Computed values

BiGeSbTe4 [R3m, #160] by rev-vdW-DF2 -> electron effective mass m* 0.09 m_0
RuTiO$_4$ [Cmmm, No. 65], In$_\text{Ti}$, 1 out of 4 by optB86b-vdW -> density of electronic states g(E) within roughly 0.4 eV on either side of the Fermi level 0.620 states/eV per atom
Ti2CN [R-3m], neutral O interstitial, 28-atom cell by RPBE -> density of electronic states g(E) within roughly 0.4 eV on either side of the Fermi level 0.311 states/eV per atom
Mo$_2$WNbS$_8$ [Pmm2, No. 25] by DFT (LDA) (remark: doubtful: it includes the strain energy of another functional's geometry) -> heat of formation -1.12 eV per atom